First-principles data

When an O atom (bonded to 2 Ga and 2 Zn; 2.56 Å from the defect) at interstitial H (charge -1; as a hydroxyl; nearest metals Ga at 2.3 Å, Ga at 2.4 Å, Ga at 2.6 Å, Ga at 2.7 Å and Ga at 2.8 Å) in a-InGaZnO (In:Ga:Zn = 1:4:1) is calculated with LAK on r2SCAN geometries (remark: such values missed their lab check; a learned potential made the glass; metals trap two of the electrons, and in HSE06 such forms are almost never as stable as charge +1; includes a lasting rearrangement of the glass), the quadrupole coupling C_Q of ¹⁷O is -4.88 MHz.
We ran HSE06 on r2SCAN geometries on an O atom (bonded to 2 Ga; 3.05 Å from the defect) at an O vacancy holding one H (charge -1; as H on metal; the missing O was bonded to 3 Ga; nearest metals Ga at 1.6 Å, Ga at 1.9 Å, Ga at 2.1 Å, Ga at 3.2 Å and Ga at 3.4 Å) in Ga2O3 (amorphous) (remark: such values missed their lab check; a learned potential made the glass; metals trap two of the electrons) and found that its quadrupole coupling C_Q of ¹⁷O is -6.34 MHz.
We ran r2SCAN on an O atom (bonded to 1 Ga and 2 Zn; 3.02 Å from the defect) at an O vacancy holding one H (charge +1; as H on metal; the missing O was bonded to 2 Ga and 1 Zn; nearest metals Ga at 1.8 Å, Ga at 1.9 Å, Zn at 2.2 Å, Ga at 2.9 Å and Zn at 3.4 Å) in a-InGaZnO (In:Ga:Zn = 1:3:2) (remark: such values missed their lab check; a learned potential made the glass) and found that its quadrupole coupling C_Q of ¹⁷O is 4.78 MHz and its field-gradient asymmetry η is 0.43.
We ran r2SCAN on an O atom (of a hydroxyl; neighbours Ga at 1.94 Å (which has 5 O), Ga at 2.02 Å (5 O); H at 0.974 Å; 0.97 Å from the defect) at interstitial H (charge +1; as a hydroxyl; nearest metals Ga at 2.4 Å, Ga at 2.5 Å, Ga at 2.9 Å, In at 3.0 Å and Ga at 3.1 Å) in amorphous InGaO_x (In/Ga = 1/5) (remark: such values missed their lab check; a learned potential made the glass; includes a lasting rearrangement of the glass) and found that its quadrupole coupling C_Q of ¹⁷O is -5.86 MHz and its field-gradient asymmetry η is 0.69.
When an O atom (bonded to 2 In and 1 Ga; 2.51 Å from the defect) at interstitial H (charge -1; as a hydroxyl; nearest metals In at 2.5 Å, Ga at 2.7 Å, In at 2.8 Å, In at 2.8 Å and In at 3.1 Å) in amorphous InGaO_x (In/Ga = 3/1) is calculated with LAK on r2SCAN geometries (remark: such values missed their lab check; a learned potential made the glass; metals trap two of the electrons, and in HSE06 such forms are almost never as stable as charge +1), the quadrupole coupling C_Q of ¹⁷O is 5.59 MHz.
We ran HSE06 on r2SCAN geometries on an O atom (bonded to 4 Zn; 2.39 Å from the defect) at an O vacancy with one H 3.3 Å away (charge -1; as H on metal; the missing O was bonded to 2 In and 2 Zn; the metals nearest to the vacant site are In at 1.6 Å, Zn at 1.8 Å, Zn at 2.0 Å, Zn at 2.3 Å and Zn at 3.6 Å) in a-InGaZnO (In:Ga:Zn = 5:1:6) (remark: such values missed their lab check; a learned potential made the glass; it may ionize in a larger cell; metals trap two of the electrons, and in HSE06 such forms are almost never as stable as charge +1) and found that its quadrupole coupling C_Q of ¹⁷O is 1.53 MHz.
We ran LAK on r2SCAN geometries on an O atom (bonded to 4 Zn; 2.50 Å from the defect) at interstitial H (charge -1; as H on metal; nearest metals Zn at 1.6 Å, Zn at 1.7 Å, Zn at 2.8 Å, Zn at 2.8 Å and Ga at 2.9 Å) in a-InGaZnO (In:Ga:Zn = 1:3:6) (remark: such values missed their lab check; a learned potential made the glass; usually not the lowest form at this charge; includes a lasting rearrangement of the glass; the sign means little, as η is near 1) and found that its quadrupole coupling C_Q of ¹⁷O is 1.84 MHz.
We ran LAK on r2SCAN geometries on an O atom (bonded to 3 In at 2.10 to 2.15 Å) in a-InGaZnO (In:Ga:Zn = 3:1:1) (non-defective cell, melt-quench realization 8) (remark: such values missed their lab check; a learned potential made the glass) and found that its quadrupole coupling C_Q of ¹⁷O is 3.00 MHz.
When an O atom (bonded to 1 In, 1 Ga and 1 Zn; 3.55 Å from the defect) at an O vacancy (charge +2; the missing O was bonded to 1 In, 1 Ga and 2 Zn; nearest metals Ga at 2.5 Å, In at 2.6 Å, Zn at 2.6 Å, Zn at 3.4 Å and Ga at 3.5 Å) in amorphous In-Ga-Zn oxide (In:Ga:Zn = 1:2:1) is calculated with LAK on r2SCAN geometries (remark: such values missed their lab check; a learned potential made the glass), the quadrupole coupling C_Q of ¹⁷O is 4.81 MHz.
When an O atom (bonded to 4 In; 3.87 Å from the defect) at an O vacancy (charge 0; the missing O was bonded to 2 In and 1 Ga; nearest metals In at 1.6 Å, Ga at 1.7 Å, In at 2.6 Å, In at 3.3 Å and In at 3.6 Å) in amorphous In-Ga oxide (In:Ga = 2:1) is calculated with r2SCAN (remark: such values missed their lab check; a learned potential made the glass), the quadrupole coupling C_Q of ¹⁷O is -2.02 MHz and the field-gradient asymmetry η is 0.88.
We ran HSE06 on r2SCAN geometries on an O atom (bonded to 2 Ga and 2 Zn; 3.21 Å from the defect) at an O vacancy (charge 0; the missing O was bonded to 1 Ga and 3 Zn; nearest metals Zn at 1.6 Å, Zn at 1.6 Å, Zn at 1.9 Å, Ga at 2.2 Å and Ga at 3.2 Å) in amorphous GaZnO_x (Ga/Zn = 1/1) (remark: such values missed their lab check; a learned potential made the glass) and found that its quadrupole coupling C_Q of ¹⁷O is 1.50 MHz.
We ran HSE06 on r2SCAN geometries on an O atom (bonded to 1 In, 1 Ga and 2 Zn; 2.64 Å from the defect) at an O vacancy with one H 3.4 Å away (charge -1; as H on metal; the missing O was bonded to 2 Ga and 2 Zn; the metals nearest to the vacant site are Zn at 1.3 Å, Zn at 1.6 Å, Ga at 2.3 Å, In at 2.8 Å and Ga at 3.2 Å) in amorphous InGaZnO4 (cooled at 3 K/ps) (remark: such values missed their lab check; a learned potential made the glass; it may ionize in a larger cell; metals trap two of the electrons, and in HSE06 such forms are almost never as stable as charge +1) and found that its quadrupole coupling C_Q of ¹⁷O is -3.11 MHz.
When an O atom (bonded to 2 In and 2 Zn; 2.72 Å from the defect) at an O vacancy with one H 3.9 Å away (charge -1; as H on metal; the missing O was bonded to 1 In and 3 Zn; the metals nearest to the vacant site are In at 1.7 Å, Zn at 1.8 Å, In at 2.4 Å, In at 2.5 Å and Zn at 3.2 Å) in amorphous InZnO_x (In/Zn = 1/2) is calculated with LAK on r2SCAN geometries (remark: such values missed their lab check; a learned potential made the glass; it may ionize in a larger cell; metals trap two of the electrons, and in HSE06 such forms are almost never as stable as charge +1; includes a lasting rearrangement of the glass), the quadrupole coupling C_Q of ¹⁷O is 2.22 MHz.
When an O atom (bonded to 4 Zn; 3.14 Å from the defect) at interstitial H (charge -1; as H on metal; nearest metals Zn at 1.6 Å, Ga at 2.9 Å, Zn at 3.0 Å, Zn at 3.2 Å and Ga at 3.4 Å) in amorphous GaZnO_x (Ga/Zn = 1/2) is calculated with r2SCAN (remark: such values missed their lab check; a learned potential made the glass; usually not the lowest form at this charge), the quadrupole coupling C_Q of ¹⁷O is -1.06 MHz and the field-gradient asymmetry η is 0.64.
We ran HSE06 on r2SCAN geometries on an O atom (bonded to 4 Zn; 3.47 Å from the defect) at interstitial H (charge -1; as H on metal; nearest metals Zn at 1.6 Å, Zn at 1.7 Å, Zn at 2.8 Å, Zn at 3.1 Å and Zn at 3.2 Å) in amorphous InZnO_x (In/Zn = 1/3) (remark: such values missed their lab check; a learned potential made the glass; usually not the lowest form at this charge; includes a lasting rearrangement of the glass) and found that its quadrupole coupling C_Q of ¹⁷O is -2.35 MHz.
We ran LAK on r2SCAN geometries on an O atom (bonded to 3 Ga at 1.87 to 1.94 Å) in amorphous GaZnO_x (Ga/Zn = 5/1) (non-defective cell, melt-quench realization 6) (remark: such values missed their lab check; a learned potential made the glass) and found that its quadrupole coupling C_Q of ¹⁷O is 5.72 MHz.
When an O atom (bonded to 3 In; 2.91 Å from the defect) at interstitial H (charge +1; as a hydroxyl; nearest metals Ga at 2.5 Å, In at 2.7 Å, In at 2.9 Å, Zn at 3.1 Å and Ga at 3.1 Å) in amorphous In-Ga-Zn oxide (In:Ga:Zn = 2:3:1) is calculated with HSE06 on r2SCAN geometries (remark: such values missed their lab check; a learned potential made the glass), the quadrupole coupling C_Q of ¹⁷O is 5.00 MHz.
When an O atom (bonded to 4 In at 2.10 to 2.49 Å) in amorphous InZnO_x (In/Zn = 5/1) (non-defective cell, melt-quench realization 6) is calculated with LAK on r2SCAN geometries (remark: such values missed their lab check; a learned potential made the glass), the quadrupole coupling C_Q of ¹⁷O is -2.93 MHz.
We ran LAK on r2SCAN geometries on an O atom (bonded to 3 In; 2.58 Å from the defect) at an O vacancy holding one H (charge +1; as H on metal; the missing O was bonded to 4 In; nearest metals In at 2.3 Å, In at 2.4 Å, In at 2.5 Å, In at 2.5 Å and In at 3.0 Å) in In2O3 (amorphous) (remark: such values missed their lab check; a learned potential made the glass) and found that its quadrupole coupling C_Q of ¹⁷O is 4.16 MHz.
We ran r2SCAN on an O atom (bonded to 2 In and 1 Zn; 3.64 Å from the defect) at an O vacancy holding one H (charge +1; as H on metal; the missing O was bonded to 2 In and 1 Ga; nearest metals In at 2.0 Å, Ga at 2.0 Å, In at 2.1 Å, Ga at 3.2 Å and Zn at 3.6 Å) in a-InGaZnO (In:Ga:Zn = 2:1:2) (remark: such values missed their lab check; a learned potential made the glass; includes a lasting rearrangement of the glass) and found that its quadrupole coupling C_Q of ¹⁷O is 2.31 MHz and its field-gradient asymmetry η is 0.17.
We ran r2SCAN on an O atom (of a hydroxyl; neighbours Ga at 2.21 Å (which has 5 O), In at 2.22 Å (5 O), In at 2.32 Å (5 O); H at 0.979 Å; 0.98 Å from the defect) at an O vacancy holding two H (charge +2; as one H on metal and a hydroxyl; the missing O was bonded to 3 In; nearest metals In at 2.1 Å, In at 2.1 Å, In at 2.2 Å, In at 3.0 Å and In at 3.5 Å) in a-InGaZnO (In:Ga:Zn = 4:1:1) (remark: such values missed their lab check; a learned potential made the glass; the structure isn't a minimum in HSE06) and found that its quadrupole coupling C_Q of ¹⁷O is -5.33 MHz and its field-gradient asymmetry η is 0.60.
When an O atom (bonded to 3 In; 3.15 Å from the defect) at an O vacancy holding one H (charge -1; as H on metal; the missing O was bonded to 3 In; nearest metals In at 1.7 Å, In at 1.9 Å, In at 2.2 Å, In at 3.3 Å and In at 3.7 Å) in amorphous InZnO_x (In/Zn = 2/1) is calculated with HSE06 on r2SCAN geometries (remark: such values missed their lab check; a learned potential made the glass; it may ionize in a larger cell; metals trap two of the electrons, and in HSE06 such forms are almost never as stable as charge +1), the quadrupole coupling C_Q of ¹⁷O is 4.59 MHz.
When an O atom (bonded to 3 In and 1 Zn; 3.05 Å from the defect) at an O vacancy (charge 0; the missing O was bonded to 1 In and 2 Ga; nearest metals Ga at 1.1 Å, Ga at 1.7 Å, In at 2.6 Å, In at 3.0 Å and Zn at 3.3 Å) in a-InGaZnO (In:Ga:Zn = 2:1:1) is calculated with LAK on r2SCAN geometries (remark: such values missed their lab check; a learned potential made the glass; the sign means little, as η is near 1), the quadrupole coupling C_Q of ¹⁷O is 1.16 MHz.
We ran LAK on r2SCAN geometries on an O atom (bonded to 1 Ga and 2 Zn; 2.62 Å from the defect) at interstitial H (charge +1; as a hydroxyl; nearest metals Ga at 2.4 Å, Ga at 2.6 Å, Zn at 2.6 Å, Ga at 2.6 Å and Zn at 3.2 Å) in amorphous GaZnO_x (Ga/Zn = 2/1) (remark: such values missed their lab check; a learned potential made the glass; the sign means little, as η is near 1) and found that its quadrupole coupling C_Q of ¹⁷O is -2.98 MHz.